At the r²SCAN level, O in the core of the Σ13 (320)[001] STGB in FCC Cu (interstitial occupancy, solute areal density of 4.34×10¹⁴ cm⁻²) (remark: the solute changed the boundary's structure) shows a smallest distance between an oxygen atom and any copper atom of 1.96 Å, an oxygen solute charge by Bader partitioning of -1.12 e and an expansion normal to the boundary relative to the clean boundary of 0.31 Å.